First-principles data

Al in the Σ5 (001) twist grain boundary of FCC Rh, 0.72 nm² per solute atom / r²SCAN (remark: this method missed its lab check) / impurity segregation energy from substitutional solution in bulk rhodium, energetically most favourable site (negative if bound): -0.13 eV
Si at the coincidence interface of Rh(111) with N-terminated TiN(111), substituting on the most compressed Rh site, one solute atom per 1.00 nm², matched at 16:13 surface cells, rotated by 13.9°, TiN strained by -0.4% and -0.4% / r²SCAN (remark: not checked against measurements; an idealized interface, with no sites tried inside the TiN) / solute segregation energy, referenced to a substitutional site in bulk Rh (negative values favour segregation): -0.16 eV
P at the Rh/β-Si3N4 coincidence phase boundary, (111) plane of Rh against (0001) plane of β-Si3N4, substituting for Rh 0.9 Å from the interface plane, one solute atom per 1.56 nm², matched at 25:3 surface cells, rotated by 30°, Si3N4 strained by 2% and 2% / r²SCAN (remark: not checked against measurements; an idealized interface, with no sites tried inside the Si3N4) / solute segregation energy, referenced to a substitutional site in bulk Rh (negative values favour segregation): -0.90 eV
Ti at the coincidence interface of Rh(111) with cubic (3C) SiC(111) terminated by Si, solute occupying the most compressed Rh site, one per 0.75 nm², surface cells matched 4:3, rotated by 30°, SiC strained 0.7% and 0.7% / r²SCAN (remark: not checked against measurements; an idealized interface, with no sites tried inside the SiC) / solute segregation energy, referenced to a substitutional site in bulk Rh (negative values favour segregation): -0.05 eV